Q: What does mBJ give for Cu2ZnSnTe3Se (space group No. 8)?
A: The calculated offset of the smallest direct gap above E_g from the modified Becke–Johnson (mBJ) potential is 0.17 eV.